At the vdW-DF-C09 level, a neutral vacant Pd site in Pd₂ZnIn in Fm3̄m, cubic (relative to the pure elements, supercell of 32 atoms) (remark: doubtful: it includes the strain energy of another functional's geometry) shows a defect formation energy of 1.2 eV.